## BPS4 (I222)
r2SCAN and r2SCAN+rVV10 results
largest linear electro-optic coefficient: 2.30 pm/V
largest EO figure of merit n³r: 16.5 pm/V
max. EO figure of merit n³r/εr (εr parallel to the field): 3.05 pm/V

## tetragonal B2CS (I-42d)
DFT (r2SCAN) results
largest linear electro-optic coefficient: 0.22 pm/V
largest EO figure of merit n³r: 4.61 pm/V
max. EO figure of merit n³r/εr (εr parallel to the field): 0.56 pm/V